Relaxed structures from a DFT study of the recoil ejection of F from the surface of a monolayer of MoS2, then modified (S replaced by F: 1.4 per nm²)

They can include metastable forms, forms that only their symmetry keeps from distorting, and reference structures, such as a clean host or a free molecule. Many lattices were held, and may come from another functional. Learned potentials proposed many of the starting structures, and made any amorphous part.

A slab (2 F, 16 Mo and 30 S atoms), relaxed in r2SCAN:
48
Lattice="12.6927 0 0 -6.3464 10.9922 0 0 0 17.1" pbc="T T F"
S -1.586 6.284 1.872
S 1.585 0.908 2.034
S 4.76 0.897 2.023
S 7.935 0.908 2.034
S 11.106 0.92 2.049
S 0.011 3.634 2.015
S 9.509 3.634 2.016
S 3.18 3.669 2.014
S 6.34 3.669 2.015
S 1.597 6.41 1.956
S 4.76 6.447 2.02
S 7.923 6.41 1.957
S -3.134 9.191 2.006
S -0.038 9.191 2.006
S 3.154 9.213 2.038
S 6.366 9.213 2.037
Mo -3.065 7.277 3.396
Mo -0.108 7.277 3.396
Mo -1.586 4.561 3.549
Mo 0.007 1.834 3.602
Mo 3.182 1.838 3.584
Mo 6.338 1.838 3.585
Mo 9.513 1.834 3.603
Mo 1.581 4.593 3.552
Mo 4.76 4.602 3.571
Mo 7.939 4.592 3.553
Mo 3.15 7.364 3.561
Mo 6.37 7.364 3.562
Mo -4.723 10.092 3.585
Mo -1.586 10.12 3.589
Mo 1.55 10.092 3.586
Mo 4.76 10.094 3.612
F -3.159 9.389 4.894
F -0.015 9.392 4.895
S 1.481 6.492 5.045
S 8.039 6.492 5.045
S 1.609 0.915 5.147
S 7.911 0.916 5.148
S 0.005 3.69 5.132
S 3.167 3.698 5.125
S 6.353 3.698 5.126
S 9.515 3.69 5.132
S 4.76 6.449 5.113
S -1.586 6.474 5.09
S 3.131 9.17 5.14
S 6.389 9.17 5.14
S 4.76 0.916 5.154
S 11.107 0.934 5.166
